We ran DFT (r2SCAN) on W5Cr in Cmmm and found that its tungsten 5d density of states at the Fermi energy per eV per tungsten atom is 0.31 and its chromium 3d density of states at the Fermi energy per eV per chromium atom is 0.76.
We ran DFT (r2SCAN) on Sr2Rh2As2N in C2/m and found that its strontium 4d density of states at the Fermi energy per eV per strontium atom is 0.27, its rhodium 4d density of states at the Fermi energy per eV per rhodium atom is 1.18, its arsenic 4s density of states at the Fermi energy per eV per arsenic atom is 0.026, its arsenic 4p density of states at the Fermi energy per eV per arsenic atom is 0.49 and its nitrogen 2p density of states at the Fermi energy per eV per nitrogen atom is 0.77.